DFT results

H-transfer step from adsorbed CH3CHCH2 to the Cu(111) surface, CH3CHCH2* → CH3CHCH* + H* by RPBE//rev-vdW-DF2 (remark: the reactant is unbound in this method, so this means little) => activation energy from the adsorbed reactant 1.40 eV